Crystal; Symmetry; System; Theory; Lowest Γ-point phonon frequency excluding acoustic modes (imaginary reported as negative) [cm⁻¹]; Relative permittivity εr (electronic contribution, averaged over directions); Mean long-wavelength refractive index; Birefringence (ne − no)
Ag5BrI4; I4/mmm, tetragonal; on the lattice of Na5BrI4; PBEsol; -50.80; 6.592; 2.568; -0.100